DFT results

Calculations on CsNdNb$_{2}$O$_{7}$ (#26) with r²SCAN yield a ΔH$_{f}$ of -3.08 eV per atom.
Calculations on beryllium-doped BP with a dopant concentration of 10^16.3 cm⁻³, annealed at 1100 °C after growth at 1100 °C, an anion share of 0.15 and a hydrogen partial pressure of 10^−3 bar with VASP (PBEsol with hybrid band edges) (remark: an upper limit) yield a log10 of the compensating charge concentration in cm⁻³ of 12.
With r²SCAN, we obtain for Si: the Si(001) surface with 4 N and 2 H added, structure 9a5bde an energy change from the start of -1.22 eV.
With HSE, we obtain for Cu$_{2}$ZnSiO$_{4}$ (#15) a theoretical lowest direct bandgap of 2.96 eV.
Calculations on the (10-12) surface of CsBaAu4 (P6/mmm) with r²SCAN yield a surface energy γ of 0.41 J m⁻².
With r²SCAN, we obtain for Ca$_{4}$LaO$_{5}$ (#139) a ΔH$_{f}$ of -3.12 eV per atom.
Calculations on the (001) surface of CrB-type ThIr with RPBE yield an adsorption energy of atomic carbon at the GGA-RPBE level of 2.47 eV.
Calculations on SiO2: α-quartz with 1 F and 2 H added, in charge state −1, structure c30a23 with our DFT code (PBEsol) yield an energy change from the start of -1.24 eV.